Calculated properties

compound  space group  system  theory  ΔE$_{f}$ [eV]
triclinic InGa$_{6}$Sb$_{7}$  P1, triclinic  In$_\text{Ga}^{0}$ (site 1 of 6), 28 atoms per supercell, pure elements as reference  PBEsol  0.18